Calculated properties

## O-deficient site (V_O) with added Cl close to the a-SiO2/a-InGaZnO4 interface, a-SiO2 side of interface 1, d = 5.6 Å
HISS results
remark: one site in one model; a lower state of another sort isn't counted; not checked against measurements
ΔE_pass relative to Cl2 molecules, E_F at mid-gap of a-InGaZnO4 (negative = exothermic): -1.38 eV
reaction energy of passivation by HCl with release of 1/2 H2, Fermi level at midgap of amorphous InGaZnO4 (negative = exothermic): -0.36 eV